Calculated properties

Crystal; Symmetry; Method; Formation energy [eV per atom]
TaNb2P3; I4/mmm; r2SCAN; -0.6
Hf3W3Zr2C4; P3m1; PBEsol; -0.3